## Co (P6_3/mmc), unsupported 0.49-nm-thick nanosheet with (11-20) faces, made, 4 atomic layers
r²SCAN on rescaled PBEsol geometries results
largest atomic magnetic moment: 2.02 μB
lowest atomic magnetic moment (negative if opposed to the largest): 1.82 μB
net sum of the atomic magnetic moments (per 8-atom cell): 15.36 μB